1. beta-Si₃N₄ (0001), 4.4 Å film: RPBE electron affinity (EA) 4.47 eV; vs measured: Si3N4 (amorphous): electron affinity = 2 eV